Computed values

When interstitial H near the interface of amorphous Al2O3 on SnO(001) (0.0 Å into the SnO from interface 1, bonded to 1 O at charge +1, bonded to 1 Sn at charge -1) is calculated with HISS (remark: one site in one model; a metastable level in HSE06; includes a wider rearrangement of the stack; the H stays a proton, with its electrons on the stack's own atoms; the same calculation in HSE06 missed its lab check), the 0/-1 CTL relative to the SnO VBM is 0.04 eV.